Calculated properties

With DFT (PBE), we obtain for LaScO3 in No. 140 a formation energy of -3.49 eV per atom.

With PET-OMat-S (machine-learned potential), we obtain for Zn4OsN4 in No. 215 a formation energy of 0.49 eV per atom.

Calculations on NbWMo2Se8 in No. 187 with DFT-LDA (remark: doubtful: it includes the strain energy of another functional's geometry) yield a formation energy of -0.69 eV per atom.

With PET-OMAD-S (machine-learned potential), we obtain for Au2In3Sb in No. 160 a formation energy of -0.17 eV per atom.